DFT results

Calculations on trigonal Pb2(BO3)I (P321, trigonal) with DFT-r2SCAN yield a mass density of 6.24 g/cm^3, an energy relative to the most stable decomposition products of -33 meV per atom and a cohesive energy of 4.80 eV/atom.
Calculations on trigonal Ba2PaN2 (P-3m1, trigonal) with vdW-DF-cx yield a mass density of 7.45 g/cm^3, an energy relative to the most stable decomposition products of 47 meV per atom and a density of states at the Fermi level of 0.70 per eV per atom.
With DFT-r2SCAN, we obtain for hexagonal YRh2Al3 (P6/mmm, hexagonal) a mass density of 6.10 g/cm^3, an energy relative to the most stable decomposition products of 26 meV per atom, a cohesive energy of 5.26 eV/atom and a density of states at the Fermi level of 0.55 per eV per atom.
With DFT-PBE, we obtain for cubic Hf3N4 (I-43d) a mass density of 12.86 g/cm^3, an energy relative to the most stable decomposition products of 75 meV per atom and a cohesive energy of 7.27 eV/atom. When Hf3N4 (I-43d) is measured, the density is 13.06 g/cm³ (cubic (c-Hf3N4)).
Calculations on triclinic Gd2Cl7 (P1, triclinic) with DFT-r2SCAN yield a mass density of 3.83 g/cm^3, an energy relative to the most stable decomposition products of 143 meV per atom and a cohesive energy of 4.09 eV/atom.
With DFT-r2SCAN, we obtain for orthorhombic CePtSn (Pnma, orthorhombic) a mass density of 10.75 g/cm^3, an energy relative to the most stable decomposition products of -88 meV per atom, a cohesive energy of 5.42 eV/atom and a density of states at the Fermi level of 0.78 per eV per atom.
Calculations on Tm3Mg4Ag2 (P-62m) with DFT-PBE yield a mass density of 6.35 g/cm^3 and a density of states at the Fermi level of 0.83 per eV per atom.
With r2SCAN+rVV10, we obtain for Ag2SnTe2 (P-3m1) a mass density of 7.19 g/cm^3 and a cohesive energy of 3.09 eV/atom.
Calculations on BeBCN3 (P1) with DFT-r2SCAN yield a mass density of 2.19 g/cm^3, an energy relative to the most stable decomposition products of -11 meV per atom and a cohesive energy of 6.20 eV/atom.
With DFT-r2SCAN, we obtain for PtBiSb (P213) a mass density of 11.94 g/cm^3, an energy relative to the most stable decomposition products of 12 meV per atom, a cohesive energy of 3.89 eV/atom and a density of states at the Fermi level of 0.183 per eV per atom.
Calculations on cubic La4Rh3 (I-43d, cubic) with DFT-r2SCAN yield a mass density of 7.91 g/cm^3, an energy relative to the most stable decomposition products of -5 meV per atom, a cohesive energy of 5.31 eV/atom and a density of states at the Fermi level of 0.73 per eV per atom.
Calculations on tetragonal TiV2O6 (P4_2/mnm, tetragonal) with DFT-r2SCAN yield a mass density of 4.54 g/cm^3 and a cohesive energy of 6.28 eV/atom.